DFT results

compound; space group; case; theory; remark; surface energy [J/m^2]
monoclinic Ba2GeO2S2; P2_1/m; (010) surface plane, thickness t = 9.2 Å; MACE-MPA-0+D3(BJ) (machine-learned potential); -; 0.6
orthorhombic SrAg2GeS4; I222; (001) surface plane, thickness t = 7.6 Å; PET-MAD-S 1.6 (machine-learned potential); -; 0.3
tetragonal Ta2Ir2AlSb; I-42d; (110) surface plane, thickness t = 8.6 Å; r²SCAN+D3(BJ)-ATM; -; 2.6
trigonal YF3 (yttrium(III) fluoride); P-3c1; (0001) surface plane, thickness t = 3.5 Å; PBEsol; -; 0.5
monoclinic Ag2B2SSe3; C2; (100) surface plane, thickness t = 9.0 Å; r2SCAN; -; 0.5
orthorhombic TiV5W6; Immm; (001) surface plane, thickness t = 19.5 Å; PET-OMAD-S (machine-learned potential); -; 3.1
tetragonal NiIn3; P4_2/mnm; (100) surface plane, thickness t = 10.1 Å; HSEsol; doubtful: it includes the strain energy of another functional's geometry; 0.9
Nb2Si; I4/mcm; (100) surface, 12.3 Å film; PET-MAD-S 1.6 (machine-learned potential); -; 3.2
cubic LiScIrSb; F-43m; (110) surface plane, thickness t = 6.8 Å; PBEsol; -; 1.3
monoclinic Y5CS5; C2/m; (100) surface plane, thickness t = 17.2 Å; HSE06; doubtful: it includes the strain energy of another functional's geometry; 1.3
monoclinic Cs2PuO2Cl4 (dicesium plutonyl tetrachloride); C2/m; (001) surface plane, thickness t = 11.8 Å; PET-OMat-S (machine-learned potential); -; 0.0
orthorhombic HfIrGe; Pnma; (100) surface plane, thickness t = 9.7 Å; BEEF-vdW; doubtful: it includes the strain energy of another functional's geometry; 2.0
orthorhombic Fe5Pt2PdNi2; Pmmm; (110) surface plane, thickness t = 8.5 Å; HSE12s; doubtful: it includes the strain energy of another functional's geometry; 1.4
Ag2GeSTe2; Cmc21; (100) surface, 13.0 Å film; r²SCAN+SOC; doubtful: it includes the strain energy of another functional's geometry; 0.1
Ir2Co; C2/m; (100) surface, 9.3 Å film; optPBE-vdW; doubtful: it includes the strain energy of another functional's geometry; 2.9
rhombohedral GaAl4AsSb4; R3m; (11-20) surface plane, thickness t = 4.3 Å; vdW-DF3-opt2; doubtful: it includes the strain energy of another functional's geometry; 0.6
cotunnite-type MnF2; Pnma; (001) surface, 10.3 Å film; HSEsol; "not the ground state; doubtful: it includes the strain energy of another functional's geometry"; 0.3
tetragonal CaIrSn; P4/nmm; (100) surface plane, thickness t = 4.4 Å; MACE-MPA-0 (machine-learned potential); -; 0.8
rhombohedral Ta5Ni8; R-3m; (10-11) surface plane, thickness t = 8.1 Å; vdW-DF3-opt2; doubtful: it includes the strain energy of another functional's geometry; 2.8
tetragonal AgCu4Zn5; P4/mmm; (110) surface plane, thickness t = 8.1 Å; PET-OMAD-S (machine-learned potential); -; 1.3
tetragonal Sc2HfIn3; P4/mmm; (110) surface plane, thickness t = 8.9 Å; HSE12s; doubtful: it includes the strain energy of another functional's geometry; 1.1
cubic LaYRuCu; F-43m; (110) surface plane, thickness t = 12.2 Å; optB86b-vdW; doubtful: it includes the strain energy of another functional's geometry; 1.2
CdZn2Se2Te; P3m1; (11-20) surface, 8.4 Å film; HSE06; -; 0.3
trigonal Fe9PtPd2; P-3m1; (0001) surface plane, thickness t = 19.1 Å; PBEsol; -; 2.2